DFT results

formula	symmetry	theory	electron band mass [mₑ]
FeCoBrCl4	C2/m	r2SCAN+U+rVV10	25.00
strontium hafnium sulfide	R3c	r2SCAN	0.52
C26H12N4S2	P-1	r2SCAN+rVV10	2.20
Sr2O2H2IBr	Cm	r2SCAN	0.37
thallium mononitrate-II	P31	r2SCAN	4.00
Li4VCl6F	R3m	r2SCAN+U	8.40
Al2GaInS6	C2/c	r2SCAN	0.37
PtSiSb	Pbca	r2SCAN	0.65
Ta2CaN4	Cmcm	r2SCAN	0.61
cadmium metaphosphate	Pbca	r2SCAN	0.54
CdFeCl4	I-4	r2SCAN+U+rVV10	1.40
SnZnTl2Te4	I-42m	r2SCAN+rVV10	0.20
TlP2	P21/c	r2SCAN+rVV10	0.52
USc2Ag2Se6	C2/m	r2SCAN+rVV10	4.10
Tm2H4Se	R-3m	r2SCAN	0.56
KHSi2O5	Pnma	r2SCAN	0.51
LiIn3Cl6	Fm-3m	r2SCAN+rVV10	0.56
LaCmZr2O7	Imma	r2SCAN	0.81
Nb10Ti2Ba6Si8O51	P1	r2SCAN	5.00
Na4P2Se6	C2/m	r2SCAN+rVV10	0.58
BaZrSi2O7	C2	r2SCAN	3.20
Sn2CeNaBr8	P2/m	r2SCAN+U	34.00
C14H10Cl2Cu2N4	P21/c	r2SCAN+rVV10	2.00
ZnNiGe2O6	P21/c	r2SCAN+U	0.33
MoBaTl2Cl8	P2/m	r2SCAN+U+rVV10	2.10
IrSr2Rb2O6	C2/m	r2SCAN	6.50
SrZnS2O8	R-3	r2SCAN	0.53
scandium oxide chloride	Pmmn	r2SCAN+rVV10	2.00
WRb2F8	Imm2	r2SCAN	19.00
NaAgC2N2	C2/c	r2SCAN	0.66
Hg3Te2Br2	I213	r2SCAN+rVV10	0.49
CaNi2FeP3O12	Imma	r2SCAN+U	41.00